Computed values

aqueous cleavage of the Si-H bond of SiH(NH2)2-H (a cluster model of hydrogen-rich nitride or polysilazane) by water, 3 additional explicit water molecules, pure water, associative mechanism by ωB97M-V/SMD//B3LYP-D4 (remark: this method missed its lab check) → electronic energy of the product complex relative to the isolated reactants -133.2 kJ mol⁻¹
the aqueous cleavage of the Si-O bond of Si(OSiH3)3-OSiH3 (a cluster model of SiO2) by HF with H3PO4, 3 further explicit waters, etchant at 1 mol/L, its parts already together, associative path by ωB97M-V/SMD//B3LYP-D4 (remark: this method missed its lab check) → electronic energy of the product complex relative to the isolated reactants -53.2 kJ mol⁻¹
Si(NHSiH<sub>3</sub>)(NH<sub>2</sub>)<sub>2</sub>-NH<sub>2</sub> + HO<sub>2</sub>⁻ (O-O intact) in aqueous solution, Si-N bond cleavage (silicon nitride cluster model), 1 M etchant, 3 more waters treated explicitly, associative channel by ωB97M-V/SMD//B3LYP-D4 (remark: this method missed its lab check) → electronic energy of the product complex relative to the isolated reactants -75.9 kJ mol⁻¹
aqueous H<sub>2</sub>O<sub>2</sub> with HF oxidizing the Ge-Ge bond of the germanium model cluster GeH(OH)<sub>2</sub>-GeH<sub>3</sub>, 1 mol dm⁻³ preassociated etchant, 3 further water molecules treated explicitly, oxidation in more than one elementary step by ωB97M-V/SMD//B3LYP-D4 (remark: this method missed its lab check) → electronic energy of the product complex relative to the isolated reactants -423.1 kJ mol⁻¹
reaction of H<sub>2</sub>O<sub>2</sub> with SnF<sub>3</sub>–OSn(OH)<sub>3</sub> (model compound for SnO<sub>2</sub>) in water that cleaves the Sn–O linkage but not the reagent's O–O bond, 3 added explicit waters, c(etchant) = 1 mol/L, via initial addition of the new group to the metal by ωB97M-V/SMD//B3LYP-D4 (remark: this method missed its lab check; includes the metal's uptake of water; the metal may hold too few waters; forms with a further bridge, which can be much lower, were left out) → electronic energy of the product complex relative to the isolated reactants -210.3 kJ mol⁻¹
aqueous cleavage of the Ga-O bond of Ga(OH)2(H2O)-OZn(OH)(H2O)2 (a cluster model of an oxide of In, Ga, Zn or Sn, such as IGZO or ITO) by HF with H3O⁺, 3 extra explicit H2O, [preassociated etchant] = 1 M, via initial coordination of the entering group to the metal by ωB97M-V/SMD//B3LYP-D4 (remark: this method missed its lab check; a structure keeps a stray imaginary mode; includes the metal's uptake of water; the metal may hold too few waters; forms with a further bridge, which can be much lower, were left out) → electronic energy of the product complex relative to the isolated reactants -176.6 kJ mol⁻¹
the aqueous cleavage of the Si-Ge bond of Si(GeH3)(OH)2-GeH3 (a cluster model of SiGe) by water, 2 further explicit waters, in pure water, associative path by ωB97M-V/SMD//B3LYP-D4 (remark: this method missed its lab check) → electronic energy of the product complex relative to the isolated reactants -126.6 kJ mol⁻¹
Hf–O bond cleavage in Hf(OH)<sub>3</sub>-OHf(OH)<sub>3</sub> (a cluster model of HfO<sub>2</sub>) by HF<sub>2</sub>⁻ in aqueous solution, 3 added explicit waters, c(etchant) = 1 mol/L, via initial addition of the new group to the metal by ωB97M-V/SMD//B3LYP-D4 (remark: this method missed its lab check; includes the metal's uptake of water; the metal may hold too few waters; forms with a further bridge, which can be much lower, were left out) → electronic energy of the product complex relative to the isolated reactants -243.6 kJ mol⁻¹
Si–O bond-breaking reaction between the F⁻ ion and Si(OH)F<sub>2</sub>-OH under aqueous conditions, 1 M etchant, 3 more waters treated explicitly, associative channel by ωB97M-V/SMD//B3LYP-D4 (remark: this method missed its lab check) → electronic energy of the product complex relative to the isolated reactants -53.3 kJ mol⁻¹
acidic B–O hydrolysis by H<sub>3</sub>O⁺(aq) in borosilicate glass modeled as the B(OH)<sub>2</sub>–OSi(OH)<sub>3</sub> cluster, 1 M etchant, 4 more waters treated explicitly, associative channel by ωB97M-V/SMD//B3LYP-D4 (remark: this method missed its lab check; probably too high, as the hydronium must stay beside the bond) → electronic energy of the product complex relative to the isolated reactants -42.4 kJ mol⁻¹
aqueous cleavage of the Si-Ge bond of Si(OH)2-Ge on an edge of a ten-atom cage cut from silicon and capped with H, as on a (100) face, with Si elsewhere (a cluster model of SiGe) by HF2⁻, 1 M etchant, 3 more waters treated explicitly, associative channel by ωB97M-V/SMD//B3LYP-D4 (remark: this method missed its lab check) → electronic energy of the product complex relative to the isolated reactants -136.3 kJ mol⁻¹